## Al2Te5 (C2/m, #12)
optB86b-vdW results
ρ: 5.12 g cm⁻³
formation energy with respect to competing phases: -12 meV atom⁻¹

## Ca7Ag16PdTe16 (C2/m, #12)
HSEsol results
ρ: 6.58 g cm⁻³
formation energy with respect to competing phases: 36 meV atom⁻¹

## ScAsSe (Pnma, #62)
DFT-r2SCAN results
ρ: 5.56 g cm⁻³
formation energy with respect to competing phases: 87 meV atom⁻¹
E_coh: 4.50 eV atom⁻¹

## V4Al2CN (P-3m1, #164)
DFT-r2SCAN results
ρ: 5.05 g cm⁻³
formation energy with respect to competing phases: 20 meV atom⁻¹
E_coh: 5.52 eV atom⁻¹
DOS at E_F: 0.56 per eV per atom